Computed values

[DFT-LDA] monoclinic Pb6S3SeTe2 in C2/m, +1% biaxial strain in the (100) plane (remark: doubtful: the gap is so narrow that the bands may be crossed or inverted): calculated minimum vertical band gap = 0.206 eV